{"formula": "F-terminated m-HfO2(-111) (18.3 F nm⁻²)", "case": "surface Hf atom (bonded to 3 O and 4 F, and to I of the adsorbate; 2.3 Å below the adsorbate-free surface's top heavy atom) beside intact adsorbed HfI4, coverage 0.76 per nm²", "xc": "HSE06 ΔSCF on r2SCAN+rVV10 geometries", "remark": "its lab check passed, but had no case like this; the surface is metastable, as it has a lower form; its calibration, in a metal, may not carry over; at best metastable, as a reacted form is lower; a bond of the surface opens; less sure, as electrons probably drifted into a level that the hole pulls down; less sure for a transition metal in a compound", "Hf 4f7/2 binding energy (referenced to the vacuum level of the adsorbate-free surface, calibrated to one measured line) [eV]": 24.66}
{"formula": "antipolar orthorhombic (Pbca) Hf0.25Zr0.75O2 doped with 12.5 cat.% Sc, charge-compensated by oxygen vacancies on 3.12% of the O sites", "case": "stress-free, one quasi-random Zr21Hf7Sc4O62 cell", "xc": "HSE06 on r2SCAN+rVV10 geometries", "remark": "not checked against measurements", "computed bandgap energy (counting any defect levels) [eV]": 5.2}
{"formula": "zinc-blende GeSi", "sg": "F-43m", "case": "interstitial F, ordered model, charge +1, no free-carrier scattering", "xc": "r2SCAN + T-matrix and Boltzmann transport", "remark": "this method missed its lab check on dopants that give free carriers; the real, disordered material conducts heat much less well; rough, as an atom is too loosely held to be harmonic; its structure depends on the supercell's size", "lattice thermal conductivity (LTC) with 1 × 10^17 defects/cm^3 at T = 300 K [W/mK]": 127, "kL (300 K, defect conc. 1e18 cm⁻³) [W/mK]": 124, "κL at 300 K with 1 × 10¹⁹ defects/cm³ [W/mK]": 109, "phononic thermal conductivity at 300 K with 1 × 10²⁰ defects per cubic centimeter [W/mK]": 60.9, "κph (T = 300 K, n_def = 1 × 10²¹ cm⁻³) [W/mK]": 18.9}
{"formula": "gas-phase dissociative electron attachment e⁻ + Hf(SiH3)(NMe2)3 → Hf(SiH3)(NMe2)2 + NMe2⁻", "xc": "r2SCAN-D4//ωB97X-D3(BJ)", "remark": "not checked against measurements", "thermochemical onset at 0 K [eV]": 3.74}
{"formula": "(2×2)-O/Ru(0001), 0.25 ML in hcp hollow sites", "case": "band of the in-plane vibration of H bonded to three Ru (the higher in wavenumber of 2 such; 2 modes per cell) at the reacting site after the step H2 → H* + H* (H2 dissociates at a bond to H), 1.0 nm² cell", "xc": "r2SCAN+rVV10", "remark": "such values missed their lab check in r2SCAN+rVV10; the product may have lower forms", "intensity-weighted mean harmonic frequency [cm^-1]": 815, "harmonic freq. (deuterated, H → D) [cm^-1]": 577}
{"formula": "RhCl(CO)2(ads) → Rh(CO)2(ads) + Cl(ads) on Rh(211) at a Cl precoverage of 5.6 nm⁻²", "case": "1.07 nm² cell", "xc": "harmonic transition-state theory on optB88-vdW//rev-vdW-DF2", "remark": "the same calculation in rev-vdW-DF2 missed its lab check on clean surfaces' barriers; any barrier to entering the layer is left out; no saddle, and the path may rise further; may be too fast, as any rise to the separated fragments isn't counted", "log10(reaction probability per collision from the gas) at 300 °C, site blocking by the layer ignored": 0.0}
{"formula": "low-density a-InGaZnO4 (ρ = 5.24 g/cm³)", "case": "O atom (bonded to 2 Ga and 1 Zn; 2.98 Å from the defect) at an O vacancy with one H 2.8 Å away (charge -1; as H on metal; the missing O was bonded to 2 Ga and 2 Zn; the metals nearest to the vacant site are Ga at 1.5 Å, Ga at 1.6 Å, Zn at 2.5 Å, Zn at 2.8 Å and Ga at 3.6 Å)", "xc": "LAK on r2SCAN geometries", "remark": "such values missed their lab check; a learned potential made the glass; metals trap two of the electrons, and in HSE06 such forms are almost never as stable as charge +1", "¹⁷O quadrupolar coupling constant C_Q [MHz]": 5.03}
{"formula": "the reaction H2* → 2 H* on Al/Ni-terminated NiAl(110) precovered with 4.3 N(CH3)2 per nm²", "case": "0.94 nm² cell", "xc": "harmonic transition-state theory on optB88-vdW//rev-vdW-DF2", "remark": "the same calculation in rev-vdW-DF2 missed its lab check on clean surfaces' barriers; the barrier may be far too high, as the path may not begin at the reactant's lowest pose; any barrier to entering the layer is left out", "log10(reaction probability per collision from the gas) at 300 °C, site blocking by the layer ignored": -4.7}
{"formula": "cleavage of the Si–N bond by H3PO4 in water for the SiF3-NHBH2 cluster model of SiBN", "case": "3 further explicit waters, etchant at 1 mol/L, associative path", "xc": "r2SCAN-D4/SMD//B3LYP-D4", "remark": "this method missed its lab check", "ΔGRC relative to isolated reactants (T = 25 °C) [kJ mol⁻¹]": 21.8, "G_rel of the 1st TS (forming Si–O bond, 25 °C, zero at separated reactants) [kJ mol⁻¹]": 26.6, "relative Gibbs energy of intermediate 1 (adduct, 25 °C, separated reactants = 0) [kJ mol⁻¹]": 6.0, "ΔG‡(TS2, H transfer) measured from the separated reactants at 25 °C [kJ mol⁻¹]": 50.1, "ΔG(separated reactants → adduct Int2) at 25 °C [kJ mol⁻¹]": 27.5, "Gibbs free energy of the product complex relative to the separated reactants at 25 °C [kJ mol⁻¹]": -29.4}
{"formula": "V-substituted 4H-SiC (P63mc, 6.25% of Si atoms replaced, dopant density 3.0×10²¹ cm⁻³)", "case": "periodic array of neutral dopants, site beside 4 C (quasi-cubic), at the undoped r2SCAN lattice, no spin-orbit coupling", "xc": "TASK on r2SCAN geometries", "remark": "not checked against measurements", "computed first moment of the lowest majority-spin in-gap impurity band above the VBM [eV]": 1.56, "computed bottom of the lowest-lying majority-spin impurity band within the bandgap, relative to the VBM [eV]": 1.49, "computed top of the lowest impurity band in the majority-spin channel in the band gap, measured from the valence band maximum [eV]": 1.67, "electron occupancy of the lowest spin-up (majority) impurity band in the gap [%]": 90, "V contribution to the lowest impurity band within the band gap, majority-spin channel [%]": 85, "V-neighbor fraction of the lowest majority-spin IB in the gap [%]": 3}
{"formula": "indium zinc oxide (amorphous, 5 In per 1 Zn)", "case": "In atom (neighbours O at 2.18, 2.24, 2.28, 2.34, 2.39 and 2.54 Å; H at 1.82 Å; nearest metal In at 3.26 Å; 1.82 Å from the defect) at an O vacancy with one H 2.3 Å away (charge 0; as H on metal; the missing O was bonded to 3 In; the metals nearest to the vacant site are In at 1.9 Å, In at 2.1 Å, In at 2.2 Å, In at 2.9 Å and In at 3.3 Å)", "xc": "HSE06 on r2SCAN geometries", "remark": "a learned potential made the glass; it may ionize in a larger cell; this form is never the stable one in HSE06", "local s spin magnetization inside the PAW sphere [electrons]": 0.007, "atomic p spin population (PAW sphere) [electrons]": 0.007, "on-site d spin population (PAW sphere) [electrons]": 0.003}
{"formula": "beta-Ga2O3", "case": "zirconium–lithium complex (Zr_Ga–Li_Ga), charge +1, spin 1, on the Ga site with 4 O at a mean 1.84 Å and the Ga site with 6 O at a mean 2.00 Å, about C1 symmetry, nucleus: Ga with 6 O at 1.93 to 2.06 Å, 2.01 Å from the atom with the most spin", "xc": "DD-PBE0 on HSE06 geometries", "remark": "the isotropic part lacks core polarization", "A_iso(⁶⁹Ga) [MHz]": -32.8, "Ga-69 dipolar hyperfine constant A_dip (A∥ = A_iso + 2A_dip) [MHz]": -0.46}
{"formula": "Ge4SSe3", "sg": "No. 2", "case": "interstitial ruthenium atom (Ru_i), an ordered alloy, in the growth that favours it most, with chemical potentials relative to the elements of -1.02 eV for Ru", "xc": "r2SCAN+rVV10 with HSE06 band edges", "remark": "a lower state may be missing; not checked against measurements", "formation energy (EF = Eg/2) [eV]": 2.15}
{"formula": "O interstitial near the amorphous Al2O3/amorphous In3GaZn2O8 interface", "case": "1.5 Å into the amorphous Al2O3 from interface 2, bonded to 2 O at charge +2, bonded to 2 Al + 1 Ga at charge -2", "xc": "HSE", "remark": "one site in one model; the defect moves or rebonds away from this site; its depth differs with its charge; this method missed its lab check", "(0/-2) charge transition level above the VBM of amorphous In3GaZn2O8 [eV]": 1.32, "CTL (0/-2) depth below the a-In3GaZn2O8 CBM [eV]": 0.95, "(0/-2) charge transition level above the VBM of amorphous Al2O3 [eV]": 1.75, "CTL (0/-2) depth below the a-Al2O3 CBM [eV]": 3.68}
{"formula": "a 6-atom Fe cluster on bare TaC(100)", "case": "lowest form found, unreacted with the surface", "xc": "r2SCAN+rVV10", "remark": "this method missed its lab check; a larger cell may hold a lower, longer shape", "average adatom–adatom binding energy per atom of the cluster, isolated-adatom reference (positive = attractive) [eV]": 0.74, "detachment energy of one atom to an isolated adatom [eV]": 0.80, "formation energy per atom with respect to bulk metal [eV]": 0.95, "cluster binding energy per atom with respect to atoms in vacuum (> 0 if bound) [eV]": 3.93, "energy required to break up into separate 4- and 2-atom clusters on the surface [eV]": 0.87, "energy required to break up into separate 3- and 3-atom clusters on the surface [eV]": 1.53}
{"formula": "restructured amorphous Si3N4 surface with F and NH, F-substituted at 3.4 N per nm² (3 F per N)", "case": "removal of one surface atom as SiF4(g), 1.16 nm² cell", "xc": "r2SCAN+rVV10", "remark": "not checked against measurements; a rebuilt layer, which a real surface needn't reach; an upper bound; one patch of a glass that a learned potential made", "lowest-energy removal cost among the sites examined, any ligands taken off the surface [eV]": 2.98}
{"formula": "the reaction MoO2Br2* → MoO2Br* + Br* on Mo(321) precovered with 12.6 NH per nm²", "case": "1.11 nm² cell", "xc": "optB88-vdW//rev-vdW-DF2", "remark": "the same calculation in rev-vdW-DF2 missed its lab check on clean surfaces' barriers; it may split as it lands; a ligand has nearly left the adsorbed molecule", "activation energy (Ea) relative to the adsorbed reactant state [eV]": 0.10}
{"formula": "In-Ga-Zn oxide (amorphous, 2:1:3 metal atomic ratio)", "case": "O atom (bonded to 2 In and 1 Ga; to 2 In, 1 Ga and 1 Zn without the defect; 3.03 Å from the defect) at interstitial H (charge -1; as H on metal; nearest metals Zn at 1.6 Å, Zn at 1.7 Å, Ga at 2.5 Å, Zn at 2.5 Å and Ga at 3.0 Å)", "xc": "r²SCAN", "remark": "not checked against measurements; a learned potential made the glass; usually not the lowest form at this charge; without the cell's charged background, about 0.2 eV higher per unit of positive charge; with the core hole its sign may differ", "O 1s binding energy shift without final-state effects, relative to the O average in the defect-free film [eV]": -0.06, "initial-state O 1s core-level shift (CLS) from the same atom's binding energy in the pristine structure [eV]": 0.01}
{"formula": "clean GaN (11-20) facet", "case": "reaction Mg(C5H5)2(g) → MgC5H5* + C5H5* (dissociative adsorption; MgC5H5 goes to the Ga atom and C5H5 to the N atom) at two top atoms that face each other across a trough (bare Ga and bare N), 1.14 nm² cell", "xc": "ωB97M-V//r2SCAN+rVV10", "remark": "r2SCAN+rVV10 missed its lab check on barriers; a higher saddle may lie on the way; a lower path may exist; crowded by its periodic images; one fragment hasn't reached its own site; the saddle covers only a later part of the step; the saddle covers only part of the step", "reverse barrier [eV]": 1.90}
{"formula": "gallium zinc oxide (amorphous, 2 Ga per 1 Zn)", "case": "Ga atom (bonded to 4 O at 1.84 to 1.87 Å), defect-free, quenched sample 8", "xc": "r2SCAN with semicore states", "remark": "such values missed their lab check; a learned potential made the glass", "quadrupole interaction constant C_Q of the ⁷¹Ga nucleus [MHz]": 15.5}
{"formula": "anatase (O2Ti)", "case": "cobalt dopant on a titanium site (Co_Ti), net spin 3 μB at charge +2 and 2 μB at charge +1, in a metastable form at charge +1", "xc": "HISS", "remark": "the same atoms are lower as another defect; the spin is unsure; such values missed their lab check", "emission bandwidth at 0 K for electron capture by a center of charge +2 [eV]": 0.58}
{"formula": "polar Pca2₁ Hf0.5Zr0.5O2 containing Lu on 6.25% of cation sites together with compensating O-site vacancies on 1.56% of O sites", "case": "(111) film at -2% biaxial strain, one quasi-random Hf15Zr15Lu2O63 cell, lowest unconstrained path found for polarization reversal in 32 formula units", "xc": "r2SCAN+rVV10", "remark": "not checked against measurements", "energy barrier for polarization reversal [meV per formula unit]": 33.0}
{"formula": "gaseous MoOCl(OH)", "case": "name: chloro(hydroxo)oxomolybdenum", "xc": "G0W0@ωB97X-D3(BJ)//ωB97X-D3(BJ)", "remark": "not checked against measurements", "EB of occupied level 1 (numbered from the HOMO, degenerate levels grouped) [eV]": 9.0, "EB of occupied level 2 (numbered from the HOMO, degenerate levels grouped) [eV]": 9.6, "EB of occupied level 3 (numbered from the HOMO, degenerate levels grouped) [eV]": 11.7, "EB of occupied level 4 (numbered from the HOMO, degenerate levels grouped) [eV]": 11.7, "EB of occupied level 5 (numbered from the HOMO, degenerate levels grouped) [eV]": 12.2, "EB of occupied level 6 (numbered from the HOMO, degenerate levels grouped) [eV]": 12.4}
{"formula": "amorphous Ga-Zn oxide (Ga:Zn = 1:5)", "case": "Zn atom (with a share of the trapped electrons; neighbours O at 2.02, 2.02 and 2.07 Å; nearest metal Ga at 2.44 Å; 1.59 Å from the defect) at an O vacancy (charge 0; the missing O was bonded to 1 Ga and 3 Zn; nearest metals Ga at 1.5 Å, Zn at 1.6 Å, Zn at 2.7 Å, Zn at 2.8 Å and Zn at 3.1 Å)", "xc": "HSE06 on r2SCAN geometries", "remark": "such values missed their lab check; a learned potential made the glass", "C_Q(⁶⁷Zn) [MHz]": -18.7, "quadrupole asymmetry parameter η": 0.37}
{"formula": "bixbyite O3Y2", "case": "germanium dopant on an yttrium site (Ge_Y), on the Y site with 6 O neighbours at a mean 2.28 Å, net spin 0 μB at charge +1 and 1 μB at charge 0", "xc": "r²SCAN", "remark": "one charge is never the lowest (negative U); from an extrapolated curve; such values missed their lab check", "lattice relaxation energy in charge state 0, starting from the relaxed structure of charge state +1 [eV]": 1.65}
{"formula": "ZB InP", "case": "vacancy–carbon complex (Va_P–C_P), in its lowest form at each charge", "xc": "DD-r2SCAN", "relaxation volume in charge state 0 [Å3]": -30.5, "lowest (most negative or least positive) strain derivative of the formation energy among defect orientations, (001) biaxial tension, q = 0 [meV/%]": 86, "maximum dE_f/dε over defect orientations for biaxial tensile strain in the (001) plane, charge state 0 [meV/%]": 168, "strain derivative of the defect formation energy for uniaxial stress along [110] (tensile strain positive), charge state 0, minimum over defect orientations [meV/%]": 26, "dE_f/dε for uniaxial stress ∥ [110] (ε > 0 in tension, q = 0, max. over orientations) [meV/%]": 126}
{"formula": "bare TiN(100)", "case": "W atom (in F5W; bonded to 5 F, and to N of the surface) of the adsorbed product of the step WF6 → WF5* + F*, coverage 0.86 per nm²", "xc": "PBEsol ΔSCF on r2SCAN+rVV10 geometries", "remark": "not checked against measurements; the program warned about the relaxation's electronic state; the product may have lower forms; about the mean of a spin-split line; less sure for a transition metal in a compound", "W 4f7/2 BE shift from W with 6 bonded F neighbors in WF6 vapor (WF of the adsorbate-free surface added) [eV]": -9.41}
{"formula": "RuSi", "sg": "No. 221", "case": "antimony diffusion by exchange with a vacancy, on Si's site, paired with a vacancy of Si, rich limits set by the pure elements or spontaneous vacancies, ignoring other compounds", "xc": "RPBE on r2SCAN geometries", "remark": "the same calculation in r2SCAN missed its lab check; diffusion in real samples may be far faster", "activation energy of diffusion with equilibrium vacancies, Ru-rich [eV]": 2.03, "activation energy of diffusion with equilibrium vacancies, Si-rich [eV]": 2.50}
{"formula": "bare CoSi2(111), ending in a Si-Co-Si trilayer", "case": "Si atom (in I2Si; bonded to 2 I, and to Co and Si of the surface) of reacted SiI4 (split into I2Si (on Co and Si) and 2 × I (on Co and Si)), coverage 0.91 per nm²", "xc": "r2SCAN+rVV10", "remark": "other products may be lower", "minimum Si–I bond length [angstrom]": 2.46, "longest Si–I bond [angstrom]": 2.74, "adsorbate–surface Si–Co bond length [angstrom]": 2.19, "silicon–silicon bond length to the surface [angstrom]": 2.36, "vertical position with respect to the top non-H surface atom prior to adsorption [angstrom]": 1.5}
{"formula": "α-cristobalite SiO2(101) surface with 4.9 single silanol groups per nm²", "case": "band of the O-H stretch of OH bonded to Hf (the 3rd highest in wavenumber of 3 such; one mode per cell) at the reacting site before the step Hf-O-H* + InMe3 → Hf-O-InMe2* + CH4 (earlier: HfCl4 binds at O-H and loses Cl as HCl, then H2O replaces the grafted group's Cl with OH, releasing HCl (three times)), 1.6 nm² cell", "xc": "rev-vdW-DF2", "remark": "such values missed their lab check in r2SCAN+rVV10", "harmonic normal-mode frequency [cm^-1]": 3683}
{"formula": "TeCl(NiPr2)⁺ → Cl⁺ + Te(NiPr2) in the gas phase", "xc": "ωB97M-V//ωB97X-D3(BJ)", "remark": "not checked against measurements; the ion is at best metastable", "ΔE_diss(0 K) [eV]": 8.12}
{"formula": "[Fe(H2O)6]³⁺ + C6H6NO6³⁻ ⇌ [Fe(C6H6NO6)(H2O)2] + 4 H2O (aq)", "case": "ligand, in any protonation state: nitrilotriacetate", "xc": "r2SCAN-D4/SMD//B3LYP-D4 with no outer waters", "remark": "the same calculation in ωB97M-V/SMD missed its lab check; the method's mean absolute error on like measurements is 10.1 log units", "log K for binding at 25 °C": 52.6}